Computed values

formula  space group  method  mean distance from the Rb site to its 14 nearest neighbours [Å]
monoclinic Rb₂BaCd₂Se₄  C2/m, #12  PBEsol  3.913